Simulation summary

Crystal & Case & Functional & Remark & Screening function (0.9 Å apart) & Screening function (1 Å apart) & Screening function (1.1 Å apart) & Screening function (1.2 Å apart) & Screening function (1.3 Å apart) & Screening function (1.4 Å apart) \\
\hline
potassium–technetium neutral-atom pair in isolation & lowest electronic state found, the interaction energy over the bare nuclei's repulsion & scalar-relativistic r2SCAN & not checked against measurements; r2SCAN's free Tc atom has a configuration that isn't the lowest in CCSD(T) & 0.0143 & 0.0101 & 0.00713 & 0.00512 & 0.00370 & 0.00263 \\